Calculated properties

CdHgSeS (space group R3m) was studied in HSEsol, of the electrons alone, at long wavelengths, where its Δn equals 0.128 and its index of refraction equals 2.768.
The (111) surface of YGe3 (space group Cmcm) was studied in DFT-LDA, where its specific surface energy equals 1.18 J/m2.
Within r²SCAN, phosphorus oxynitride (PON) (space group P41) is found to have a lattice thermal conductivity along the most conductive direction at 300 K (BTE, r2SCAN) of 16.36 W m-1 K-1.
ZrHf3N4 (space group P63/mmc) was studied in r²SCAN, where its formation energy per atom equals -1.91 eV atom⁻¹.
Within the Wannier-Mott model (on r²SCAN's masses and permittivity), Zn2AsN3 (space group Cmc21) (remark: by the Wannier-Mott model) is found to have a computed Eb of the optical-gap exciton of 0.06 eV.
Within r²SCAN, Pd6TiSc(111) surface (space group Fm-3m) is found to have a specific surface energy of 1.80 J/m2.
Within r²SCAN, AuNa3B3H3 (space group Im-3) is found to have a V/N of 18.2 A^3/atom.
Within r²SCAN, AlCu2Ca(01-15) surface (space group R-3m) is found to have a work function φ of 3.07 eV.
Mo4Ta3Sb (space group R3) was studied in r²SCAN, where its V/N equals 17.1 A^3/atom.
RhIrIn2 (space group Fm-3m) was studied in r²SCAN+rVV10, where its formation energy per atom equals -0.34 eV atom⁻¹.
Within r²SCAN, Pb4GaIn5(102) surface (space group P4/m) (remark: perhaps lowered by a distortion) is found to have a specific surface energy of 0.35 J/m2.
Within r²SCAN, Y3C12P2 (space group R-3m) (spin-orbit: if heavy) is found to have a minimum over directions of the phonon-limited resistivity ρ at 300 K (r2SCAN, with SOC correction if any) of 12.11 μΩ-cm, a ρ_max/ρ_min over directions (r2SCAN, SOC-corrected where applicable) of 2.60, a phonon contribution to the resistivity at 77 K from Ziman's formula with the r2SCAN functional and any spin-orbit coupling (SOC) correction of 1.83 μΩ-cm, a temperature coefficient of the phonon-limited resistivity at 300 K (r2SCAN, with any spin-orbit correction) of 0.447 % per K, a r2SCAN Drude scattering time τ of electrons at 300 K, including any SOC correction of 20.1 fs and a ħω_p (r2SCAN, incl. any SOC correction) of 4.00 eV.
Within r²SCAN+U, Na3CaFe2P3O12 (space group C2/c) is found to have a V/N of 12.0 A^3/atom.
Within r²SCAN, W4V(11-20) surface (space group R-3m) is found to have a work function φ of 4.82 eV.
TiMg2O3 (space group P-1) was studied in HSE, where its computed Eg (direct) equals 1.69 eV.
Bi2OS2 (space group P4/nmm) was studied in a fit to the RPA's screening (on r²SCAN's bands), where its inverse screening length equals 1.23 Å⁻¹.